{"formula": "Ca2Cu2Ga(010) surface", "sg": "C2/c", "case": "5.6 Å film", "xc": "DFT-HSE06", "calculated band gap [eV]": 0.00}
{"formula": "Al2AsSb(010) surface", "sg": "R-3m", "case": "5.7 Å film", "xc": "DFT-HSE06", "calculated band gap [eV]": 0.00}
{"formula": "Au2Al(110) surface", "sg": "Cmc2_1", "case": "9.6 Å film", "experiment": "bulk Au2Al (phase not stated): band gap = 0 eV (metallic, no gap)", "xc": "DFT-PBEsol", "calculated band gap [eV]": 0.00}
{"formula": "CuAgHgSnTe4", "sg": "C2", "xc": "DFT-HSE06", "calculated band gap [eV]": 0.31}
{"formula": "NaO2Cl", "sg": "C2/c", "xc": "TASK", "calculated band gap [eV]": 3.74}
{"formula": "Co5Ga4Al(101) surface", "sg": "P4/mmm", "case": "8.3 Å film", "xc": "DFT-HSE06", "calculated band gap [eV]": 0.00}
{"formula": "BaCu2Al(10-10) surface", "sg": "R-3m", "case": "6.2 Å film", "xc": "DFT-HSE06", "calculated band gap [eV]": 0.00}
{"formula": "Ni2Si(100) surface", "sg": "P4/nmm", "case": "5.1 Å film", "experiment": "bulk Ni2Si (Pnma): band gap = 0 eV (metallic, no gap)", "xc": "DFT-HSE06", "calculated band gap [eV]": 0.00}
{"formula": "Ga4NPAs2(100) surface", "sg": "I-42m", "case": "5.3 Å film", "xc": "AM05", "calculated band gap [eV]": 0.36}
{"formula": "Au6Ag5Cu", "sg": "Immm", "case": "(001) surface, 18.2 Å film", "xc": "HSE12s", "calculated band gap [eV]": 0.00}
{"formula": "Co6BPb2", "sg": "Fm-3m", "xc": "PBEsol+DMFT", "calculated band gap [eV]": 0.00}
{"formula": "Zn2Cd2SSe2Te", "sg": "Amm2", "xc": "vdW-DF-C09", "calculated band gap [eV]": 0.52}